{"compound": "intermetallic W4CuAgGa2", "space_group": "No. 6", "method": "optPBE-vdW", "calculated electronic band gap [eV]": 0.00}
{"compound": "In5SnSb2AsTe", "space_group": "No. 1", "system": "+1% (001) biaxial strain", "method": "PET-OMat-S+D3(BJ) (machine-learned potential)", "energy difference ΔE with respect to the unstrained lattice [meV atom⁻¹]": 1.129, "direction-averaged in-plane stress σ_ip (positive for tension) [GPa]": 0.541}
{"compound": "intermetallic WMoPd4", "space_group": "No. 123", "system": "sheared by +4.5% between the [001] and [110] axes", "method": "PBEsol", "mean density of states in a window of roughly ±0.2 eV centred on E_F [states/eV per atom]": 0.750, "energy difference ΔE with respect to the unstrained lattice [meV atom⁻¹]": 11.60, "shear stress [GPa]": 5.692}
{"compound": "C18H22Al2O4Se2", "space_group": "P-1", "system": "at 4 GPa", "method": "HSE06+D3", "longest Se–neighbour distance in the first coordination sphere [Å]": 1.896, "ΔV/V [%]": -19.40}
{"compound": "MnFeNi4Ga2", "space_group": "P4/mmm", "method": "HSE06", "magnetization M [μB/atom]": 1.13}
{"compound": "Hf4Si2GeZn", "space_group": "P-6m2", "method": "r2SCAN+SOC", "mean density of states in a window of roughly ±0.2 eV centred on E_F [states/eV per atom]": 0.531}
{"compound": "scandium silver sulfide (Sc5AgS8)", "space_group": "No. 216", "system": "+0.5% (111) biaxial strain", "method": "r2SCAN", "energy difference ΔE with respect to the unstrained lattice [meV atom⁻¹]": 0.354, "direction-averaged in-plane stress σ_ip (positive for tension) [GPa]": 0.593}
{"compound": "cubic perovskite BaSiO3", "space_group": "No. 221", "method": "rigid-ion Morse (force field)", "polycrystalline longitudinal sound velocity [km/s]": 6.946, "polycrystalline shear wave velocity [km/s]": 3.508, "elastic-constant Debye temperature T_D [K]": 521.1}
{"compound": "LaErAg2Si2", "space_group": "P-3m1", "method": "HISS", "mean density of states in a window of roughly ±0.2 eV centred on E_F [states/eV per atom]": 0.184, "spin polarization around the Fermi energy [%]": 18.14, "maximum site-projected spin moment [μB]": 3.031}
{"compound": "Cu4CdHgSn2Te8", "space_group": "No. 38", "system": "2 GPa", "method": "r2SCAN", "a [Å]": 8.747, "b lattice parameter [Å]": 8.729, "c lattice constant [Å]": 12.22, "ρ [g cm⁻³]": 6.496, "mean distance to the closest neighbouring atom [Å]": 2.610, "minimum distance from Cu to its nearest neighbors [Å]": 2.546}
{"compound": "lithium silver thallium selenide (LiAg2TlSe2)", "space_group": "No. 164", "method": "r2SCAN", "mean atomic volume [Å3/atom]": 22.9}
{"compound": "sodium actinium osmium selenide (NaAc2OsSe6)", "space_group": "No. 225", "method": "BEEF-vdW", "mean density of states in a window of roughly ±0.2 eV centred on E_F [states/eV per atom]": 1.021}
{"compound": "Fe3CuSi4", "space_group": "R3", "method": "r2SCAN", "mean density of states in a window of roughly ±0.2 eV centred on E_F [states/eV per atom]": 0.519, "spin polarization around the Fermi energy [%]": -38.83, "maximum site-projected spin moment [μB]": 0.817}
{"compound": "potassium vanadium chloride (KVCl6)", "space_group": "No. 216", "method": "rSCAN", "remark": "doubtful", "electron effective mass [m₀]": 2.28}
{"compound": "Mg2Zn3SSe4", "space_group": "No. 160", "system": "+3% (10-10) biaxial strain", "method": "PBEsol", "directionally averaged hole effective mass (harmonic mean) [m₀]": 0.327, "energy difference ΔE with respect to the unstrained lattice [meV atom⁻¹]": 12.15, "direction-averaged in-plane stress σ_ip (positive for tension) [GPa]": 2.808}
{"compound": "CrTi3C2N2", "space_group": "No. 156", "method": "r2SCAN", "ρ [g cm⁻³]": 5.308, "mean distance to the closest neighbouring atom [Å]": 2.101, "a [Å]": 2.915, "c lattice constant [Å]": 10.53, "mean Ti-site bond distance (CN = 6) [Å]": 2.156}
{"compound": "barium strontium titanium oxide (Ba2Sr4TiO8)", "space_group": "No. 139", "method": "LAK", "strong-absorption edge at α = 10 × 10⁴ cm⁻¹ [eV]": 3.691, "reflectance (589 nm) [%]": 11.82, "refractive index at a wavelength of 589 nm": 2.048, "absorption index k at 589 nm": 0.000, "refractive index at a wavelength of 193 nm": 1.898, "absorption index k at 193 nm": 0.580}
{"compound": "PtPdAgGa", "space_group": "P4mm", "method": "vdW-DF2", "E_f [eV per atom]": -0.30}
{"compound": "β-MoGe2", "space_group": "No. 139", "system": "under uniaxial strain of +1.6% in the [110] direction", "method": "N12-SX", "mean density of states in a window of roughly ±0.2 eV centred on E_F [states/eV per atom]": 0.065}
{"compound": "C14H22CuN4", "space_group": "No. 2", "method": "rVV10", "magnetization M [μB/atom]": 0.02}
{"compound": "beta-TiIr", "space_group": "No. 221", "system": "12 GPa", "method": "AM05", "remark": "doubtful", "average Fermi velocity [10⁵ m/s]": 3.034}
{"compound": "lead ruthenium tantalum oxide (Pb2RuTaO6)", "space_group": "No. 123", "system": "+1% (110) biaxial strain", "method": "PBEsol+DMFT", "largest screened d-shell local moment in the paramagnetic phase [μB]": 0.552, "largest equal-time local magnetic moment of any d shell [μB]": 1.348, "quasiparticle mass enhancement": 1.824}
{"compound": "C12H10CuN12", "space_group": "No. 2", "system": "-1.5% (001) biaxial strain", "method": "PBE0-1/3", "maximum site-projected spin moment [μB]": 0.784}
{"compound": "InRu2P", "space_group": "Cmcm", "method": "MACE-MPA-0 (machine-learned potential)", "remark": "doubtful: it relaxed to a cell whose proportions differ from the given one's by over 8%", "mean atomic volume [Å3/atom]": 15.3}